| Compound | Space group | Theory | Bulk modulus [GPa] |
|---|---|---|---|
| Y₂RhZn | P4/mmm | WC | 89 |
| Ni₂OS | R-3m | PET-OMat-S (machine-learned potential) | 130 |